Crystal	Symmetry	Case	Functional	Enthalpy of formation [eV per atom]	measured
Nb3Ni2Si	Imma	-	r2SCAN meta-GGA	-0.4	-
NaAgAu2Hf2O6	C2/m	-	r2SCAN meta-GGA	-2.2	-
LaBi8Fe7(BO3)16	R-3	-	r²SCAN+U	-2.2	-
RhCu12Ga3	P4/mmm	-	r2SCAN meta-GGA	-0.1	-
Cu16Mg8GeSi8Se23S8	Cm	-	r²SCANh	-0.7	-
BeGeAs2	P41212	-	r2SCAN meta-GGA	-0.1	-
Pb2HfO6	Pbcn	-	r2SCAN meta-GGA	-1.9	-
Li2Sn3Br8	P-1	-	HSEsol	-1.0	-
Cu3Sb	Cmcm	-	r2SCAN meta-GGA	0.1	Cu3Sb (phase not stated): formation enthalpy -2.5 kcal/mol (298 K)
AuAl7W12O48	P1	-	r2SCAN meta-GGA	-2.4	-
Fe8SnSe18	P-1	-	r²SCAN+rVV10	-0.3	-
Be3Ge2SiAs6	Fdd2	-	r²SCAN+rVV10	-0.3	-
Ba2HfS5	P2	-	r2SCAN meta-GGA	-1.9	-
BiSc4IrSb4I30	P1	-	r²SCAN+rVV10	-0.8	-
t-Fe3B	I-4	-	r2SCAN meta-GGA	-0.1	-
Zn5Re2N8	P-4	-	r2SCAN meta-GGA	-0.1	-
MnCo5Pt4	C2/m	-	r2SCAN meta-GGA	-0.2	-
Hf2Al2PbC3	R-3m	-	r2SCAN meta-GGA	-0.5	-
TiV2O4(OH)2	Pnma	-	r²SCAN+U	-2.3	-
CeRhAuSi	Cmcm	-	r2SCAN meta-GGA	-1.0	-
ordered Zn7In0.5Ga1.5O10	P2/m	-	r2SCAN meta-GGA	-1.7	-
LaAg4Sc3S8	P3m1	-	r2SCAN meta-GGA	-1.4	-
Cu12Cd6Ge5PoTe24	C2	-	HSEsol	-0.2	-
Ca6Bi2S9	Cmcm	-	r²SCAN+rVV10	-1.9	-
Cd2(SH)SBr	P21/m	-	r²SCAN+rVV10	-0.7	-
SrCaSiO4	P21/c	-	r2SCAN meta-GGA	-3.3	-
Co5Ni2Sn6Sb	P6/mmm	no spin	r2SCAN meta-GGA	0.0	-
WONF	Pnma	-	r²SCAN+rVV10	-1.6	-
SnAs2O7	P212121	-	r2SCAN meta-GGA	-1.4	-
Cu3Zr8N12	R-3m	-	DFT (PBEsol)	-1.2	-
TmCu3I3Br3	P-31m	-	r2SCAN meta-GGA	-1.0	-
RbCuO	I4/mmm	-	r2SCAN meta-GGA	-1.1	-